optB86b-vdW on r²SCAN geometries gives vacancy-mediated migration of In in V2AlC (vanadium aluminum carbide) (P6_3/mmc) (on the Al sublattice, in a pair with one Al vacancy) (remark: the same calculation in r2SCAN missed its lab check; diffusion in real samples may be far faster) an activation energy of diffusion with equilibrium vacancies (against bulk Al) of 3.44 eV.